Computed values

Task: estimate the hybrid DFT (HSE06) result for the point defect Liᵢ in rhombohedral BTO (remark: a lower state may be missing; not converged with the cell's size; this method missed its lab check on levels).
Answer: zero phonon line (hole capture at charge 0) 3.68 eV, relaxation energy (hole capture at charge 0) 0.94 eV, mean phonon energy (hole capture at charge 0) 79 meV, lower bound on the Huang Rhys factor (hole capture at charge 0) 11.8, classical barrier to nonradiative capture (hole capture at charge 0) 2.01 eV and emission peak if radiative (hole capture at charge 0) 2.75 eV

Task: estimate the r2SCAN with HSE06 band edges result for the point defect Ni_Al in Al7 B1 N8 (Cm) (ordered compound, not a random alloy, Wyckoff site 4b, 4 × N at d_avg = 1.90 Å) (remark: this method missed its lab check on levels).
Answer: zero phonon line (electron capture at charge 0) 2.79 eV, relaxation energy (electron capture at charge 0) 0.76 eV, mean phonon energy (electron capture at charge 0) 81 meV, classical barrier to nonradiative capture (electron capture at charge 0) 1.35 eV and emission width at 300 K (electron capture at charge 0) 0.61 eV

Q: What does r2SCAN with HSE06 band edges give for the point defect Fe_Al in rhombohedral LAO (R3̄c) (remark: this method missed its lab check on levels)?
A: The zero phonon line (hole capture at charge -1) is 3.89 eV, the relaxation energy (hole capture at charge -1) is 0.95 eV, the mean phonon energy (hole capture at charge -1) is 76 meV, the lower bound on the Huang Rhys factor (hole capture at charge -1) is 12.5, the classical barrier to nonradiative capture (hole capture at charge -1) is 2.30 eV and the emission width at 300 K (hole capture at charge -1) is 0.67 eV.

Task: estimate the r2SCAN with HSE06 band edges result for the point defect H_P in ordered Ga₀.₇₅Al₀.₂₅P (P4̄3m) (alloy with an ordered atomic arrangement).
Answer: zero phonon line (electron capture at charge +2) 1.22 eV, relaxation energy (electron capture at charge +2) 0.47 eV, mean phonon energy (electron capture at charge +2) 29 meV, lower bound on the Huang Rhys factor (electron capture at charge +2) 16.1, classical barrier to nonradiative capture (electron capture at charge +2) 0.29 eV and emission width at 300 K (electron capture at charge +2) 0.39 eV

Q: What does DD-RSH-CAM give for Re on Ti's site in Pb2ZrTiO6 (R3m) (remark: a charge may not be stable)?
A: The zero phonon line (electron capture at charge +1) is 2.26 eV, the relaxation energy (electron capture at charge +1) is 0.95 eV, the mean phonon energy (electron capture at charge +1) is 81 meV, the lower bound on the Huang Rhys factor (electron capture at charge +1) is 11.7, the classical barrier to nonradiative capture (electron capture at charge +1) is 0.45 eV and the emission peak if radiative (electron capture at charge +1) is 1.30 eV.

Q: What does r2SCAN with HSE06 band edges give for the point defect Clᵢ in C-type lanthana (remark: a lower state may be missing; the guest may have taken a host atom's site)?
A: The zero phonon line (electron capture at charge 0) is 3.80 eV, the relaxation energy (electron capture at charge 0) is 1.11 eV, the mean phonon energy (electron capture at charge 0) is 42 meV, the lower bound on the Huang Rhys factor (electron capture at charge 0) is 26.4, the classical barrier to nonradiative capture (electron capture at charge 0) is 1.64 eV and the emission width at 300 K (electron capture at charge 0) is 0.62 eV.

Q: What does hybrid DFT (HSE06) give for the point defect Nᵢ in zinc-blende ZnS (remark: a lower state may be missing; this method missed its lab check on levels)?
A: The zero phonon line (electron capture at charge +1) is 2.26 eV, the relaxation energy (electron capture at charge +1) is 0.68 eV, the mean phonon energy (electron capture at charge +1) is 64 meV, the classical barrier to nonradiative capture (electron capture at charge +1) is 0.91 eV, the emission peak if radiative (electron capture at charge +1) is 1.58 eV and the emission width at 300 K (electron capture at charge +1) is 0.53 eV.

Q: What does r2SCAN with HSE06 band edges give for the point defect Bᵢ in ordered Mg₀.₂₅Zn₀.₇₅Se (P4̄3m) (alloy with an ordered atomic arrangement) (remark: a lower state may be missing; an unsure finite-size correction)?
A: The zero phonon line (electron capture at charge +3) is 1.44 eV, the relaxation energy (electron capture at charge +3) is 0.50 eV and the emission width at 300 K (electron capture at charge +3) is 0.38 eV.

Task: estimate the DD-RSH-CAM result for the point defect B_Sn in zinc orthostannate (P4₁22) (remark: this method missed its lab check on levels).
Answer: zero phonon line (electron capture at charge 0) 2.18 eV, relaxation energy (electron capture at charge 0) 1.38 eV, mean phonon energy (electron capture at charge 0) 49 meV, lower bound on the Huang Rhys factor (electron capture at charge 0) 28.3, classical barrier to nonradiative capture (electron capture at charge 0) 0.12 eV and emission peak if radiative (electron capture at charge 0) 0.80 eV

Task: estimate the r2SCAN with HSE06 band edges result for C on Mg's site in MgZn7Se8 (F-43m) (an ordered alloy).
Answer: zero phonon line (hole capture at charge 0) 1.37 eV, relaxation energy (hole capture at charge 0) 0.51 eV, mean phonon energy (hole capture at charge 0) 18 meV, lower bound on the Huang Rhys factor (hole capture at charge 0) 28.2, classical barrier to nonradiative capture (hole capture at charge 0) 0.36 eV and emission width at 300 K (hole capture at charge 0) 0.39 eV

Task: estimate the r2SCAN+rVV10 with HSE06 band edges result for Ir on Mo's site in 2H-MoTe2 (P63/mmc).
Answer: zero phonon line (electron capture at charge +1) 0.62 eV, relaxation energy (electron capture at charge +1) 0.08 eV and emission width at 300 K (electron capture at charge +1) 0.15 eV

Task: estimate the DD-RSH-CAM result for Bi on Ga's site in luzonite Ga3AlAs4 (P-43m) (an ordered alloy).
Answer: zero phonon line (electron capture at charge +1) 0.97 eV, relaxation energy (electron capture at charge +1) 0.13 eV, mean phonon energy (electron capture at charge +1) 29 meV, lower bound on the Huang Rhys factor (electron capture at charge +1) 4.5, classical barrier to nonradiative capture (electron capture at charge +1) 1.34 eV and emission peak if radiative (electron capture at charge +1) 0.84 eV

Task: estimate the hybrid DFT (HSE06) result for the point defect Au_Al in ordered Ga₀.₁₂₅Al₀.₈₇₅N (Cm) (atomically ordered alloy, substitution at the 2a Wyckoff site, 4 neighbouring N atoms, average site–N distance 1.90 Å).
Answer: zero phonon line (hole capture at charge -2) 2.72 eV, relaxation energy (hole capture at charge -2) 0.58 eV, mean phonon energy (hole capture at charge -2) 72 meV, classical barrier to nonradiative capture (hole capture at charge -2) 1.97 eV, emission peak if radiative (hole capture at charge -2) 2.14 eV and emission width at 300 K (hole capture at charge -2) 0.51 eV

Q: What does r2SCAN+rVV10 with HSE06 band edges give for Fe on Bi's site in rhombohedral Bi2Se3 (R-3m) (remark: this method missed its lab check on levels)?
A: The zero phonon line (hole capture at charge -1) is 0.61 eV, the relaxation energy (hole capture at charge -1) is 0.16 eV, the mean phonon energy (hole capture at charge -1) is 18 meV, the lower bound on the Huang Rhys factor (hole capture at charge -1) is 8.9, the classical barrier to nonradiative capture (hole capture at charge -1) is 0.32 eV and the emission width at 300 K (hole capture at charge -1) is 0.22 eV.

Task: estimate the DD-RSH-CAM result for the point defect Ir_In in ordered In₀.₂₅Al₀.₇₅As (P4̄3m) (alloy with an ordered atomic arrangement).
Answer: zero phonon line (electron capture at charge 0) 1.13 eV, relaxation energy (electron capture at charge 0) 0.24 eV, mean phonon energy (electron capture at charge 0) 27 meV, lower bound on the Huang Rhys factor (electron capture at charge 0) 9.2, classical barrier to nonradiative capture (electron capture at charge 0) 0.81 eV and emission peak if radiative (electron capture at charge 0) 0.89 eV

Q: What does hybrid DFT (HSE06) give for the point defect Tiᵢ in wurtzite beryllia (remark: a lower state may be missing; the guest may have taken a host atom's site; this method missed its lab check on levels)?
A: The zero phonon line (hole capture at charge +1) is 5.30 eV, the relaxation energy (hole capture at charge +1) is 1.39 eV, the mean phonon energy (hole capture at charge +1) is 106 meV, the lower bound on the Huang Rhys factor (hole capture at charge +1) is 13.1, the classical barrier to nonradiative capture (hole capture at charge +1) is 2.74 eV and the emission peak if radiative (hole capture at charge +1) is 3.91 eV.

Q: What does DD-RSH-CAM give for vanadium at the lithium position in LiNbO3-type lithium tantalate (remark: this method missed its lab check on levels)?
A: The zero phonon line (electron capture at charge +3) is 3.78 eV, the relaxation energy (electron capture at charge +3) is 1.33 eV, the mean phonon energy (electron capture at charge +3) is 81 meV, the lower bound on the Huang Rhys factor (electron capture at charge +3) is 16.5, the classical barrier to nonradiative capture (electron capture at charge +3) is 1.12 eV and the emission peak if radiative (electron capture at charge +3) is 2.45 eV.

Q: What does r2SCAN+rVV10 with HSE06 band edges give for Ge on S's site in galena (PbS) (Fm-3m) (remark: a lower state may be missing; this method missed its lab check on levels)?
A: The zero phonon line (electron capture at charge -1) is 0.60 eV, the relaxation energy (electron capture at charge -1) is 0.16 eV and the emission width at 300 K (electron capture at charge -1) is 0.21 eV.

Q: What does hybrid DFT (HSE06) give for the point defect Pd_Y in trigonal yttrium oxyfluoride?
A: The zero phonon line (hole capture at charge -2) is 4.05 eV, the relaxation energy (hole capture at charge -2) is 1.68 eV, the mean phonon energy (hole capture at charge -2) is 55 meV, the lower bound on the Huang Rhys factor (hole capture at charge -2) is 30.3, the classical barrier to nonradiative capture (hole capture at charge -2) is 0.84 eV and the emission peak if radiative (hole capture at charge -2) is 2.37 eV.

Task: estimate the r2SCAN+rVV10 with HSE06 band edges result for Sn on Te's site in Bi3SbTe6 (R-3m) (an ordered alloy, on the 6c site with 3 Bi neighbours at a mean 3.07 Å) (remark: this method missed its lab check on levels).
Answer: zero phonon line (electron capture at charge +4) 0.40 eV, relaxation energy (electron capture at charge +4) 0.12 eV, mean phonon energy (electron capture at charge +4) 10 meV, lower bound on the Huang Rhys factor (electron capture at charge +4) 11.9, classical barrier to nonradiative capture (electron capture at charge +4) 0.16 eV and emission width at 300 K (electron capture at charge +4) 0.19 eV

Q: What does r2SCAN with HSE06 band edges give for the point defect Ag_Bi in Aurivillius-phase SBT (Cmc2₁)?
A: The zero phonon line (electron capture at charge 0) is 2.03 eV, the relaxation energy (electron capture at charge 0) is 1.13 eV, the mean phonon energy (electron capture at charge 0) is 59 meV, the lower bound on the Huang Rhys factor (electron capture at charge 0) is 19.1, the classical barrier to nonradiative capture (electron capture at charge 0) is 0.18 eV and the emission width at 300 K (electron capture at charge 0) is 0.67 eV.